Calculated properties

| crystal | space group | theory | magnetic moment [μB per atom] |
|---|---|---|---|
| Al20V2La | Fd-3m | optB88-vdW | 0.0 |